DFT results

Crystal & Space group & Method & Mean atomic volume [Å³ per atom] \\
\hline
Li$_{6}$W$_{2}$Te$_{3}$Se$_{4}$ & C2 & r2SCAN+rVV10 & 21 \\